Crystal  Symmetry  System  Functional  Remark  Result
rhombohedral Na$_2$ZrCl$_6$  R-3, rhombohedral  ultrathin sheet, 1 layer  rVV10  doubtful  electron effective mass 2.47 mₑ
orthorhombic BeSiN2  Pna21  (010) surface, 11.5 Å film  r2SCAN  -  surface energy per unit area 2.61 J m⁻²
orthorhombic Sr$_2$Au$_4$InSn$_3$  C222, orthorhombic  platinum replacing gold (site 2 of 3), 1 in 12  PBEsol  -  energy of substitution -0.36 eV
hexagonal BaFeO$_3$  -  neutral vacancy on the oxygen sublattice (site 2 of 2), 30-atom cell  HSE06  doubtful: the cells may be in different spin or electronic states, so their differences needn't come from the stated change  net μ$_{spin}$ per cell 20 μB; largest atomic spin magnetic moment 4.058 μB